We ran DLPNO-CCSD(T)/CBS//B3LYP-D4 plus ωB97M-V/SMD solvation with no outer waters on the aqueous complexation reaction [CoCl2(H2O)4]⁺ + Cl⁻ = [CoCl3(H2O)3]⁰ + H2O (remark: the same calculation in ωB97M-V/SMD missed its lab check; the method's mean absolute error on like measurements is 9.5 log units; a closed shell was kept, though an open one is lower; a large T1 diagnostic) and found that its log stability constant (log₁₀ K) at 25 °C is 11.7.

When the aqueous cleavage of the Si-N bond of SiF3-NHSiH3 (a cluster model of silicon nitride) by two HF (3 further explicit waters, etchant at 1 mol/L, its parts already together, associative path) is calculated with DLPNO-CCSD(T)/CBS//B3LYP-D4 plus ωB97M-V/SMD solvation (remark: this method missed its lab check; the change with temperature is unreliable; rough, as its top isn't a saddle; ωB97M-V's Si-N barriers are far below those from measured etch rates), the log10 of the pseudo-first-order Eyring rate constant per bond in s⁻¹ at 80 °C and 1 mol/L preassociated etchant is 5.6.

When gaseous GaMe3(OMe2) (name: (dimethyl ether)trimethylgallium) is calculated with ωB97M-V//ωB97X-D3(BJ), the C 2p AO contribution to the ionized MO (vertical ionization) is 74 %, the Ga 4p AO contribution to the ionized MO (vertical ionization) is 10 %, the H 1s AO contribution to the ionized MO (vertical ionization) is 7 %, the C 2s AO contribution to the ionized MO (vertical ionization) is 5 % and the RMS radius of the orbital vacated by vertical ionization is 1.9 angstrom.

We ran PBE0-D3(BJ)//ωB97X-D3(BJ) on the gas-phase dissociative electron attachment e⁻ + SbCl2(NHMe) → SbCl2⁻ + NHMe (remark: not checked against measurements; a ground state's spin is unsure) and found that its E_th (thermochemical, 0 K) is 0.74 eV.